DFT results

At the r2SCAN + spin-orbit coupling level, electrons in CdZnSe2 (Cm) shows a Seebeck coefficient at 300 K and a carrier concentration of 1e+18 cm⁻³ of -218 μV/K and a Seebeck coefficient at 300 K and a carrier concentration of 1e+19 cm⁻³ of -74 μV/K.

At the r2SCAN + spin-orbit coupling level, electron carriers in trigonal SrZrTeO6 (P-31c) shows a Seebeck coefficient at 300 K and a carrier concentration of 1e+18 cm⁻³ of -505 μV/K, a Seebeck coefficient at 300 K and a carrier concentration of 1e+19 cm⁻³ of -312 μV/K, a Seebeck coefficient at 300 K and a carrier concentration of 1e+20 cm⁻³ of -150 μV/K and a Seebeck coefficient at 300 K and a carrier concentration of 1e+21 cm⁻³ of -38 μV/K.

At the r2SCAN + spin-orbit coupling level, hole transport in cubic PtIn6Ga2O8 (Fm-3m) (remark: The undoped crystal's own electrons and holes change the coefficient by 10 μV/K or more up to 10¹⁸ per cm³ at 600 K and up to 10¹⁹ at 900 K, and the second set's often at heavier doping and lower temperature too. Those values, of which some even have their sign reversed, hang on the gap, and on giving electrons and holes the same relaxation time. r2SCAN usually makes a gap too narrow. HSE06 gives these bands a gap of 1.47 eV; The holes are so heavy that they may hop rather than move in bands, which the calculation assumes) shows a Seebeck coefficient at 300 K and a carrier concentration of 1e+18 cm⁻³ of 786 μV/K, a Seebeck coefficient at 300 K and a carrier concentration of 1e+19 cm⁻³ of 587 μV/K, a Seebeck coefficient at 300 K and a carrier concentration of 1e+20 cm⁻³ of 389 μV/K and a Seebeck coefficient at 300 K and a carrier concentration of 1e+21 cm⁻³ of 189 μV/K.

At the r2SCAN + spin-orbit coupling level, holes in Al(SO4)F (C2/c) shows a Seebeck coefficient at 300 K and a carrier concentration of 1e+18 cm⁻³ of 680 μV/K, a Seebeck coefficient at 300 K and a carrier concentration of 1e+19 cm⁻³ of 482 μV/K, a Seebeck coefficient at 300 K and a carrier concentration of 1e+20 cm⁻³ of 291 μV/K and a Seebeck coefficient at 300 K and a carrier concentration of 1e+21 cm⁻³ of 138 μV/K.